Calculations on AlBa3GeSn2 in No. 44 with HSE yield a density of states N(E) averaged over approximately EF ± 0.2 eV of 0.441 states/eV per atom, an isotropic shear modulus μ (Hill approximation) of 22.06 GPa, an isotropic Young's modulus in the Voigt–Reuss–Hill (VRH) scheme of 54.06 GPa, a Poisson's ratio νH in the Hill approximation of 0.225, a vL (polycrystal) of 3.499 km/s and a speed of sound (shear waves, polycrystal) of 2.084 km/s.

With revTPSS, we obtain for AsCuZn in No. 186 a density of states N(E) averaged over approximately EF ± 0.2 eV of 0.087 states/eV per atom.

With WC, we obtain for MoN4TiV2 in No. 187 a density of states N(E) averaged over approximately EF ± 0.2 eV of 0.580 states/eV per atom.

With GGA-PBEsol, we obtain for AlGe2Ni7 in No. 139 (+0.75% (001) biaxial strain) a density of states N(E) averaged over approximately EF ± 0.2 eV of 0.428 states/eV per atom, a strain energy of 0.603 meV atom⁻¹ and an average in-plane stress (σxx + σyy)/2 (tensile > 0) of 1.141 GPa.

With optB88-vdW, we obtain for Ta2Ir5Rh in Amm2 a density of states N(E) averaged over approximately EF ± 0.2 eV of 0.413 states/eV per atom.

Calculations on AuInO2 in P63/mmc with optB88-vdW yield a density of states N(E) averaged over approximately EF ± 0.2 eV of 0.215 states/eV per atom.

With r²SCAN, we obtain for Cu2GeSTe2 in No. 44 (+2.25% shear deformation between [100] and [010]) a density of states N(E) averaged over approximately EF ± 0.2 eV of 0.256 states/eV per atom, a strain energy of 0.724 meV atom⁻¹ and a shear stress τ of 0.433 GPa.

With rMS-RPBEl, we obtain for Ag3As2Ce in No. 164 (lattice parameters set to CeAg3Sb2 values) a density of states N(E) averaged over approximately EF ± 0.2 eV of 0.383 states/eV per atom, a spin polarization ratio near the Fermi energy of 94.40 % and a largest local magnetic moment (spin contribution) of 0.970 μ_B.

With MS-PBEl, we obtain for BiPd2Te in No. 187 (-2.4% [1-100] uniaxial strain) a density of states N(E) averaged over approximately EF ± 0.2 eV of 0.497 states/eV per atom and an average Fermi velocity of 6.136 10⁵ m/s.

Calculations on AlMo4W in No. 12 (+1% (001) biaxial strain) with GGA-PBEsol yield a density of states N(E) averaged over approximately EF ± 0.2 eV of 0.582 states/eV per atom, a strain energy of 4.185 meV atom⁻¹ and an average in-plane stress (σxx + σyy)/2 (tensile > 0) of 4.275 GPa.

Calculations on Au4HfHg in No. 12 with r²SCAN (remark: doubtful: it relaxed to a cell whose proportions differ from the given one's by over 8%) yield a density of states N(E) averaged over approximately EF ± 0.2 eV of 0.306 states/eV per atom.

With GGA-PBEsol, we obtain for Al5Ir3Pt2 in No. 123 a density of states N(E) averaged over approximately EF ± 0.2 eV of 0.248 states/eV per atom.

With HSE, we obtain for BaTiP2 in P4/nmm a density of states N(E) averaged over approximately EF ± 0.2 eV of 0.063 states/eV per atom.

Calculations on CoIrLu2 in No. 123 (under 2.5 GPa pressure) with GGA-PBEsol (remark: doubtful: the k-mesh, or the interpolation on it, may be too coarse) yield a density of states N(E) averaged over approximately EF ± 0.2 eV of 0.406 states/eV per atom.

With r2SCAN+rVV10, we obtain for Fe2O5SrY in No. 123 a density of states N(E) averaged over approximately EF ± 0.2 eV of 0.238 states/eV per atom, a spin polarization ratio near the Fermi energy of -61.91 % and a largest local magnetic moment (spin contribution) of 3.625 μ_B.

With AM05, we obtain for AlNV2 in No. 194 a density of states N(E) averaged over approximately EF ± 0.2 eV of 0.670 states/eV per atom.